With HISS, we obtain for Y on Hf's site in monoclinic HfO2 [P21/c] (net spin 1 μB at charge 0 and 0 μB at charge -1) (remark: the same atoms are lower as another defect) a configuration-coordinate difference ΔQ between the q = 0 and q = -1 equilibrium geometries of 3.68 amu^½ Å and a maximum atomic displacement between charge states 0 and -1 of 0.18 Å. Calculations on a Pt interstitial defect (Pt_i) in low quartz (SiO2) (total magnetic moment 1 μB for q = -1 and 0 μB for q = -2, metastable configuration at q = -1) with HSE06 (remark: one charge is never the lowest (negative U)) yield a configuration-coordinate difference ΔQ between the q = -1 and q = -2 equilibrium geometries of 5.32 amu^½ Å and a maximum atomic displacement between charge states -1 and -2 of 0.44 Å.